Computed values

| formula | system | functional | isotropic hyperfine interaction with the oxygen-17 nucleus [MHz] | ¹⁷O anisotropic hfi parameter (A∥ − a)/2 [MHz] | ¹⁷O quadrupole coupling constant [MHz] | Voronoi atomic spin population ρ [electrons] |
|---|---|---|---|---|---|---|
| wurtzite ZnO | silver atom occupying a zinc lattice site paired with an aluminum atom occupying a zinc lattice site, charge +1, spin 1/2, about C1 symmetry, nucleus: O with 3 Zn at 1.94 to 1.99 Å and 1 Ag at 2.13 Å, 2.13 Å from the atom with the most spin | DD-PBE0 on HSE06 geometries | -12.8 | -16.9 | -1.36 | 0.098 |